| Compound | Space group | Case | Functional | Formation energy [eV] |
|---|---|---|---|---|
| tetragonal Al4FeRh3 | P4/mmm | neutral Fe monovacancy (V(Fe)), Fe-rich | DFT-r2SCAN | 0.68 |
| Bi3Rh3O11 | Pn-3 | neutral O vacancy, O-rich | DFT-r2SCAN | 1.21 |
| α-aluminum arsenate | - | neutral O monovacancy (V(O)), O-rich | DFT-r2SCAN | 3.45 |
| Li2CdSnS4 | Pmn21 | neutral Cd vacancy, Cd-rich | DFT-r2SCAN | 3.85 |
| Mo2GaN | P63/mmc | neutral Ga vacancy, Ga-rich | DFT-r2SCAN | 0.81 |
| hexagonal InN3Ti4 | P63/mmc | neutral In monovacancy (V(In)), In-rich | DFT-r2SCAN | 1.89 |
| triclinic Lu8O11 | P-1 | neutral Lu monovacancy (V(Lu)), Lu-rich | DFT-r2SCAN | 3.50 |
| Ag24Cd7O32 | I23 | neutral O vacancy, O-rich | DFT-r2SCAN | 0.57 |
| Tl2Ir2O7 | Imma | neutral O vacancy, O-rich | DFT-r2SCAN | 2.12 |
| Sr2CuVO6 | Fm-3m | neutral O vacancy, O-rich | DFT-r2SCAN | 0.58 |
| monoclinic Bi2Sr5Te2 | P21/c | neutral Te monovacancy (V(Te)), Te-rich | r2SCAN+rVV10 | 4.45 |
| tetragonal O10Pb3Ru3 | I-4m2 | neutral O monovacancy (V(O)), O-rich | DFT-r2SCAN | 0.05 |
| trigonal Ag2As2Ba4SSe | P-3m1 | neutral Ag monovacancy (V(Ag)), Ag-rich | r2SCAN+rVV10 | 0.49 |
| triclinic Cd11HLi18S39SbSn9 | P1 | neutral Cd monovacancy (V(Cd)), Cd-rich | DFT-r2SCAN | 0.35 |
| monoclinic As2Ca8S5 | P21/c | neutral S monovacancy (V(S)), S-rich | DFT-r2SCAN | 5.23 |
| rhombohedral Hf12N7Zr | R-3 | neutral N monovacancy (V(N)), N-rich | DFT-r2SCAN | 3.73 |